First-principles data

| crystal | symmetry | case | method | remark | result | experiment |
|---|---|---|---|---|---|---|
| zinc-blende GaP | F-43m | - | HSE06 | - | computed smallest direct gap 2.587 eV | smallest direct gap = 2.78 eV (zincblende, 300 K, at zone centre) |
| PbCdSSe | R3m | - | PBE | doubtful | static dielectric constant 16.8 | - |
| CaNb5VO16 | Amm2 | - | PBE+U | - | largest spin moment on one atom 0.000 μB | - |
| β-tin Si | I41/amd | - | optB88-vdW | - | resistivity times mean free path, ρλ (in the basal plane) 6.381 10⁻¹⁶ Ω m²; resistivity times mean free path, ρλ (along c) 6.385 10⁻¹⁶ Ω m² | - |
| tetragonal YOCl | P4/nmm | - | HSE06@PBE | - | computed smallest direct gap 6.554 eV | - |
| Zr2SSe3 | C2 | on the lattice of Sn2SSe3 | PBEsol | - | computed band gap 1.29 eV | - |
| TaWCo6 | P-6m2 | (11-20) biaxial strain, ε = +1.5% | PET-OMat-S (machine-learned potential) | - | volume 12.0 Å³ per atom | - |
| YAlO3 | R-3c | at 4 GPa | PBEsol | - | computed band gap 5.06 eV | - |